[DFT-r2SCAN] Zr2VPtN (No. 123): second-order elastic constant C11 = 377 GPa, second-order elastic constant C12 = 105 GPa, second-order elastic constant C13 = 96.3 GPa, second-order elastic constant C33 = 381 GPa, second-order elastic constant C44 = 75.4 GPa, second-order elastic constant C66 = 105 GPa